* BaRuNiGe2 (space group I-4m2): revTPSS heat of formation -0.48 eV per atom
* KRhO2 (space group P-3m1, no. 164): RPA@r2SCAN heat of formation -1.19 eV per atom
* KRbCu2ZrTe4 (space group P2, no. 3): SG4 heat of formation -0.67 eV per atom
* V2NiSi2 (space group Immm): r2SCAN+rVV10 heat of formation -0.54 eV per atom
* Ti5Cu (space group P4/mmm, no. 123): DFT-LDA heat of formation -0.03 eV per atom
* Ni3PtN (space group Pm-3m): r²SCAN (remark: doubtful) heat of formation -0.03 eV per atom
* Sr2Cu2Ga (space group Immm): r²SCAN heat of formation -0.20 eV per atom
* Cu3ScS4 (space group Cmmm, no. 65): r²SCAN heat of formation -0.75 eV per atom
* YSc3Al4Sn4 (space group Cm, no. 8): GGA-PBEsol heat of formation -0.48 eV per atom
* Li2LaBiTe4 (space group P2/m, no. 10): AM05 heat of formation -0.91 eV per atom
* CsNa4Cl5 (space group Immm, no. 71): PET-OMat-S (machine-learned potential) heat of formation -1.92 eV per atom
* MgBePb2P4 (space group I-4, no. 82): PET-OMAD-S (machine-learned potential) heat of formation 0.00 eV per atom
* VAuGa (space group P-62m, no. 189): HSE (remark: not the ground state) heat of formation -0.31 eV per atom
* Cd5HgZn2S8 (space group P3m1, no. 156): MS0 (remark: doubtful: it includes the strain energy of another functional's geometry) heat of formation -0.61 eV per atom
* dolomite-type BaB2SnO6: WC (remark: doubtful: it includes the strain energy of another functional's geometry) heat of formation -2.45 eV per atom
* Sc4Sb3S (space group Cmmm, no. 65): rMS-RPBEl (remark: doubtful: it includes the strain energy of another functional's geometry) heat of formation -1.14 eV per atom
* Mg4P2O (space group I4/mmm): HSE heat of formation -1.27 eV per atom
* Ba2ScAgO4 (space group P4/mmm, no. 123): MS2 (remark: doubtful: it includes the strain energy of another functional's geometry) heat of formation -2.52 eV per atom
* MgZnTe2 (space group R3m, no. 160): GGA-PBEsol heat of formation -0.58 eV per atom
* Mg3ZnSe4 (space group R-3m, no. 166): mBEEF heat of formation -1.08 eV per atom
* HfIr (space group P4/mmm): PET-MAD-S 1.6 (machine-learned potential) heat of formation -0.96 eV per atom [lab value: HfIr (phase not stated): formation enthalpy -196.1 kJ/mol (crystal structure not reported)]
* NbRuN2 (space group Pmc2_1, no. 26): MS1 (remark: doubtful: it includes the strain energy of another functional's geometry) heat of formation -0.23 eV per atom
* InAuSn (space group F-43m, no. 216): r²SCAN heat of formation -0.19 eV per atom
* Hf2CuSn (space group P4/mmm, no. 123): GGA-PBEsol heat of formation -0.23 eV per atom
* AgAuAl2O4 (space group P-6m2, no. 187), superlattice with 1/1 periodicity: GGA-PBEsol heat of formation -2.02 eV per atom
* Pt2Pd2CoNi3 (space group C2/m, no. 12): GGA-PBEsol heat of formation -0.02 eV per atom
* Li2InBiCl6 (space group R-3, no. 148): SevenNet-l3i5 (machine-learned potential) heat of formation -1.33 eV per atom
* PbCdSn2Te2Se2 (space group Pmmm): optB88-vdW heat of formation -0.39 eV per atom
* MgScPdSn (space group F-43m, no. 216): HSE heat of formation -0.70 eV per atom
* ScV3N4 (space group Cmmm, no. 65): HSE heat of formation -1.26 eV per atom
* CsRbThSrS4 (space group P2/m, no. 10): mBEEF heat of formation -2.02 eV per atom
* Ba4AlGaTe8 (space group Pm, no. 6): HSE heat of formation -1.34 eV per atom